Calculated properties

[r²SCAN] Si on Hf's site near the interface of orthorhombic Hf0.5Zr0.5O2(100) on amorphous SiO2, 4.5 Å into the orthorhombic Hf0.5Zr0.5O2 from interface 1, at a site bonded to 7 O (remark: one site in one model; shallow levels aren't counted): favored charge state at E_F = E_V of orthorhombic Hf0.5Zr0.5O2 = 0.00 e, lowest-formation-energy charge state at the CBM of orthorhombic Hf0.5Zr0.5O2 = -2 e